DFT results

When a free-standing 2D crystal of Sn2GeMgO4 (+1.6% uniaxial strain along the shortest lattice vector, other dimensions fixed) is calculated with r2SCAN+rVV10, the hole eff. mass (directional harmonic avg.) is 4.094 m0, the E(ε) − E(0) is 1.722 meV per atom and the 2D uniaxial stress σ (positive in tension) is 0.974 N/m.